Hf3CdHg2Ga6 [C2/m]
functional: DFT-PBEsol
volume: 17.8 Å^3/atom

hexagonal Ti2Al (10-10) surface [P-62m], 17.3 Å thin film
functional: DFT (LDA)
density of electronic states g(E) within roughly 0.2 eV on either side of the Fermi level: 0.830 states/eV per atom

tetragonal La2InGa (1 1 0) surface [P4/mmm], 10.7 Å thin film
functional: hybrid DFT (HSE06)
workfunction: 2.92 eV

Pb4Cd2SnTe7 [Cm], neutral Te vacancy (site 7 of 7), 42-atom cell
functional: hybrid DFT (HSE06)
theoretical energy gap between occupied and unoccupied states: 0.100 eV

orthorhombic HfAs (1 1 0) surface [Cmcm], 10.0 Å thin film
functional: DFT (r2SCAN)
density of electronic states g(E) within roughly 0.2 eV on either side of the Fermi level: 0.478 states/eV per atom

tetragonal Fr4TeO5 [I4], Te-site Nb, 1 out of 4
functional: hybrid DFT (HSE06)
remark: doubtful: the cell's symmetry or starting geometry may have kept it from a lower structure
theoretical largest spacing between adjacent energy levels near the Fermi level: 1.591 eV
theoretical energy gap between occupied and unoccupied states: 1.177 eV
maximum site-projected spin moment: 0.272 Bohr magnetons

C15 ZrMo2 [Fd-3m], Ta substituting for Zr, 1 in 8
functional: DFT (LDA)
density of electronic states g(E) within roughly 0.4 eV on either side of the Fermi level: 0.642 states/eV per atom

triclinic NiCO5 [P1]
functional: optB86b-vdW+U
remark: doubtful: the run may have ended in a false, metastable or unconverged electronic or spin state
net magnetization: 0.29 Bohr magnetons per atom